When CaPdF4 (calcium palladium fluoride) (#119) is calculated with DFT (r2SCAN), the nearest neighbours (Pd–F) is 1.96 Å and the nearest neighbours (Ca–F) is 2.42 Å.
We ran DFT (r2SCAN) on Y5Cu4Ga intermetallic (#123) and found that its nearest neighbours (Y–Cu) is 2.99 Å and its nearest neighbours (Y–Ga) is 3.07 Å.
We ran DFT (r2SCAN) on Y4Zr2In3N3 (yttrium zirconium indium nitride) (#15) and found that its nearest neighbours (Zr–N) is 2.26 Å, its nearest neighbours (Y–N) is 2.42 Å and its nearest neighbours (In–In) is 3.07 Å.
When Mg17In12 intermetallic (#217) is calculated with DFT (r2SCAN), the nearest neighbours (Mg–In) is 2.93 Å and the nearest neighbours (Mg–Mg) is 3.18 Å.
When Y2Cu12Al5 intermetallic (#166) is calculated with DFT (r2SCAN), the nearest neighbours (Cu–Al) is 2.48 Å, the nearest neighbours (Al–Al) is 2.51 Å and the nearest neighbours (Y–Cu) is 3.04 Å.
We ran r2SCAN+rVV10 on IOTh (#166) and found that its nearest neighbours (Th–O) is 2.33 Å and its nearest neighbours (Th–I) is 3.31 Å.
When NbFeB3 (niobium iron boride) (#63) is calculated with DFT (r2SCAN), the nearest neighbours (B–B) is 1.77 Å, the nearest neighbours (Fe–B) is 2.08 Å and the nearest neighbours (Nb–B) is 2.39 Å.
When CaTiVIr2 intermetallic (#119) is calculated with DFT (r2SCAN), the nearest neighbours (Ti–Ir) is 2.49 Å, the nearest neighbours (V–Ir) is 2.49 Å and the nearest neighbours (Ca–Ir) is 3.26 Å.
We ran DFT (r2SCAN) on Y3NiIn5 intermetallic (#189) and found that its nearest neighbours (Ni–In) is 2.81 Å, its nearest neighbours (In–In) is 2.91 Å and its nearest neighbours (Y–Ni) is 2.91 Å.
We ran DFT (r2SCAN) on YCo4Al intermetallic (#187) and found that its nearest neighbours (Co–Co) is 2.41 Å, its nearest neighbours (Co–Al) is 2.44 Å and its nearest neighbours (Y–Al) is 2.91 Å.
When SrCa2Zn2Si2 (strontium calcium zinc silicide) (#166) is calculated with r2SCAN+rVV10, the nearest neighbours (Zn–Si) is 2.42 Å, the nearest neighbours (Ca–Zn) is 3.11 Å and the nearest neighbours (Sr–Si) is 3.32 Å.
We ran DFT (r2SCAN) on YFe2B2 (yttrium iron boride) (#2) and found that its nearest neighbours (B–B) is 1.76 Å, its nearest neighbours (Fe–B) is 2.04 Å and its nearest neighbours (Y–B) is 2.68 Å.
When BaFO4Re (#12) is calculated with DFT (r2SCAN), the nearest neighbours (Re–O) is 1.72 Å, the nearest neighbours (Re–F) is 2.50 Å and the nearest neighbours (Ba–F) is 2.51 Å.
We ran DFT (r2SCAN) on Sc3AuC (Pm-3m) and found that its nearest neighbours (Sc–C) is 2.24 Å and its nearest neighbours (Sc–Au) is 3.16 Å.
We ran r2SCAN+U on C2FeK2O6 (#12) and found that its nearest neighbours (C–O) is 1.29 Å, its nearest neighbours (Fe–O) is 2.09 Å and its nearest neighbours (K–O) is 2.75 Å.
When C3H5N5 (#14) is calculated with r2SCAN+rVV10, the nearest neighbours (H–N) is 1.03 Å, the nearest neighbours (C–H) is 1.09 Å, the nearest neighbours (N–N) is 1.29 Å and the nearest neighbours (C–N) is 1.33 Å.
When NbNiRuGa (I-4m2) is calculated with DFT (r2SCAN), the nearest neighbours (Nb–Ni) is 2.67 Å, the nearest neighbours (Nb–Ru) is 2.67 Å and the nearest neighbours (Ni–Ga) is 2.67 Å.
We ran DFT (r2SCAN) on Ag3In2O12P3 (#15) and found that its nearest neighbours (P–O) is 1.51 Å, its nearest neighbours (In–O) is 2.11 Å and its nearest neighbours (Ag–O) is 2.40 Å.
We ran r2SCAN+U on KTi(SO4)2·H2O (#11) and found that its nearest neighbours (H–O) is 0.97 Å, its nearest neighbours (S–O) is 1.45 Å, its nearest neighbours (Ti–O) is 2.01 Å and its nearest neighbours (K–O) is 2.74 Å.
When BaF3 (barium fluoride) (#11) is calculated with DFT (r2SCAN), the nearest neighbours (F–F) is 1.99 Å and the nearest neighbours (Ba–F) is 2.60 Å.
When MgMnRu2 (P4/mmm) is calculated with DFT (r2SCAN), the nearest neighbours (Mn–Ru) is 2.55 Å and the nearest neighbours (Mg–Ru) is 2.73 Å.
When Zr4MnBi2 intermetallic (#140) is calculated with DFT (r2SCAN), the nearest neighbours (Mn–Mn) is 2.68 Å, the nearest neighbours (Zr–Mn) is 2.75 Å and the nearest neighbours (Zr–Bi) is 3.07 Å.
We ran DFT (r2SCAN) on CaHgSn intermetallic (#186) and found that its nearest neighbours (Hg–Sn) is 2.90 Å and its nearest neighbours (Ca–Hg) is 3.14 Å.
When Ca2GePt3Si4 (#115) is calculated with DFT (r2SCAN), the nearest neighbours (Pt–Si) is 2.38 Å, the nearest neighbours (Ge–Si) is 2.53 Å and the nearest neighbours (Ca–Si) is 3.18 Å.